Computed values

| compound | system | theory | remark | result |
|---|---|---|---|---|
| loss of one H atom from adsorbed CH3NH to the Mo(321) surface, leaving CH2NH* and H* | - | rev-vdW-DF2 | not checked against measurements | Δ_rE for separately adsorbed species -0.23 eV |
| elementary step *Al(CH3)3 + *RhCl3 → *Al(CH3)3Cl + *RhCl2 on the Rh(111) surface | - | r²SCAN+rVV10//rev-vdW-DF2 | this method puts whole depositions too far uphill; a pose with a barely broken bond is lower; the slab's lower magnetic state isn't used | Δ_rE for separately adsorbed species 1.14 eV |
| amorphous SiO2 with a surface Si-CH3 density of 4.1 nm⁻² | etch step (*O)3Si(CH3) + HF(g) + HF(g) → (*O)3SiF + CH4(g) + HF(g) (HF replacing CH3, with a second HF as the proton's relay), at the silicon atom originally bound to oxygen at 1.61, 1.64 and 1.66 Å and to carbon at 1.84 Å, with the 1.84 Å bond being cleaved, 1.45 nm² slab model | RPBE//r²SCAN+rVV10 | not checked against measurements; may include the release of crowding strain; one patch of a glass that a learned potential made; one site of one small amorphous model | reaction energy from separated reactants to separated products -1.69 eV; ΔE (separated reactants → adsorbed products) -1.65 eV; energy to remove the two co-adsorbed product molecules to the gas phase -0.03 eV |
| loss of one H atom from adsorbed SiHCl2 to the Cu(111) surface, leaving SiCl2* and H* | - | r²SCAN+rVV10//rev-vdW-DF2 | not checked against measurements | Δ_rE for separately adsorbed species -0.06 eV |
| the reaction IrH(PF3)2* → Ir(PF3)2* + H* on Ir(111) | - | optB88-vdW//rev-vdW-DF2 | this method puts whole depositions too far uphill | Δ_rE for separately adsorbed species 0.00 eV |
| HCO(ads) → CH(ads) + O(ads) on NiAl(110) with mixed Al/Ni termination | - | optB88-vdW//rev-vdW-DF2 | not checked against measurements | Δ_rE for separately adsorbed species -1.11 eV |
| reaction Mo((CH3)3CNH)((CH3)3CN)(NH2)* → Mo((CH3)3CNH)((CH3)3CN)(NH)* + H* on Mo/N-terminated β-Mo2N(001) | - | RPBE//rev-vdW-DF2 | this method puts whole depositions too far uphill; the program warned about an electronic state | Δ_rE for separately adsorbed species -0.22 eV |
| loss of one H atom from adsorbed CH3 to the Ni(111) surface, leaving CH2* and H* | - | optB88-vdW//rev-vdW-DF2 | not checked against measurements | Δ_rE for separately adsorbed species 0.07 eV |
| the reaction Mo(CH3NCH2)* → Mo* + CH3NCH2* on Si-terminated hexagonal MoSi2(10-11) | - | optB88-vdW//rev-vdW-DF2 | this method puts whole depositions too far uphill | Δ_rE for separately adsorbed species 0.06 eV |
| bare C54-TiSi2(001) | reaction Hf(NMe2)4 → C8H23HfN4* + H* (by C-H scission; Hf(NMe2)4 = tetrakis(dimethylamido)hafnium) at a full inhibitor layer of butanethiol (bound by BuSH → C4H9S* + H*; 5.1 per nm²), less one molecule per cell,, 1.57 nm² cell | r²SCAN+rVV10 | not checked against measurements; a product has no bond to the surface, and might desorb; the slab has a lower form | reaction energy to the adsorbed products, relative to the separated reactants 0.92 eV |
| the reaction cyclo[CH(SiI2)CHCHCHCH]* → (Cp)* + SiI2* on Si-terminated NbSi2(10-12) | - | r²SCAN+rVV10//rev-vdW-DF2 | not checked against measurements; a bond is so stretched that an adsorbate may be little more than its pieces; the surface itself rearranges | Δ_rE for separately adsorbed species 0.19 eV |
| surface step Ti(NH)I* + H* → Ti(NH)* + HI* on the N/Ti-terminated (100) face of TiN | - | RPBE//rev-vdW-DF2 | this method puts whole depositions too far uphill | Δ_rE for separately adsorbed species 2.58 eV |
| the reaction SiHF2* → SiHF* + F* on Si-terminated CoSi2(111) | - | rev-vdW-DF2 | not checked against measurements | Δ_rE for separately adsorbed species 0.27 eV |
| SiHI2(ads) → SiI2(ads) + H(ads) on NiSi(010) (Ni/Si termination, b < a < c) | - | r²SCAN+rVV10//rev-vdW-DF2 | not checked against measurements; a bond is so stretched that an adsorbate may be little more than its pieces | Δ_rE for separately adsorbed species -1.01 eV |
| bromine transfer from adsorbed TaBr3 to the N-terminated ε-TaN(10-11) surface to form adsorbed TaBr2 | - | r²SCAN+rVV10//rev-vdW-DF2 | this method puts whole depositions too far uphill | Δ_rE for separately adsorbed species -0.39 eV |
| CH3N(a) → CH3(a) + N(a) on the Si-terminated (111) face of NiSi2 | - | rev-vdW-DF2 | not checked against measurements | Δ_rE for separately adsorbed species -0.16 eV |
| amorphous Al2O3 with 7.2 OH per nm² | reaction O-H* + Ru(EtCp)(dmpd) → O-Ru(EtCp)* + Hdmpd (Ru(EtCp)(dmpd) = (2,4-dimethylpentadienyl)(ethylcyclopentadienyl)ruthenium), 1.11 nm² cell | ωB97M-V//r²SCAN+rVV10 | not checked against measurements; one patch of a glass that a learned potential made; the slab has a lower form | reaction energy to the adsorbed products, relative to the separated reactants -0.33 eV; reaction energy from the separated reactants to the separated products 0.51 eV; desorption energy of the gaseous by-product 0.84 eV |
| Pt(111) bearing 5.6 terrace Cl per nm² | etch step *PtCl2 + *Cl → PtCl3(g) (the Pt is an adatom, and takes Cl from the terrace), 1.07 nm² supercell | rev-vdW-DF2//r²SCAN+rVV10 | not checked against measurements; its electronic state is in doubt; the open-shell product is less sure | energy of reaction with the products at infinite separation 3.48 eV; product desorption energy 3.57 eV; desorption energy of the gaseous product relative to its most stable adsorbed state found 3.74 eV |
| CH2C(CH)CH2* + O* -> CH2C(C)CH2* + OH* on Ru (10-11) | - | RPBE//rev-vdW-DF2 | not checked against measurements | Δ_rE for separately adsorbed species 0.01 eV |
| reaction AlCpI* → AlI* + (Cp)* on Al-terminated Al3Ti(110) | - | optB88-vdW//rev-vdW-DF2 | this method puts whole depositions too far uphill | Δ_rE for separately adsorbed species 0.36 eV |
| SiCl3CH3* → SiCl2CH3* + Cl* step on ruthenium/silicon-terminated CsCl-type RuSi(110) | - | rev-vdW-DF2 | not checked against measurements | Δ_rE for separately adsorbed species -0.83 eV |
| clean AlN(10-10) slab | etch step *NH2 + *NH → *N + NH3(g) (NH3 forming from NH2 and a neighbouring NH; once the site has reacted with 3 HF), 0.93 nm² supercell | r²SCAN+rVV10 | not checked against measurements; the initial surface may have a lower form | energy of reaction with the products at infinite separation 4.93 eV; energy change of the surface reaction up to the adsorbed products, without desorption 2.79 eV |
| H2O(a) + I(a) → HI(a) + OH(a) step at the silicon-terminated (011) plane of IrSi (indexed with b < a < c) | - | rev-vdW-DF2 | not checked against measurements | Δ_rE for separately adsorbed species 0.48 eV |
| CH3N* → CH2N* + H* on Si-terminated HfSi(210) (b < c < a) | - | rev-vdW-DF2 | not checked against measurements | Δ_rE for separately adsorbed species 0.57 eV |